Computed values

Crystal & Symmetry & Functional & K [GPa] \\
\hline
La$_5$ZnIn$_4$ & P4/mmm & DFT (r2SCAN) & 49.6 \\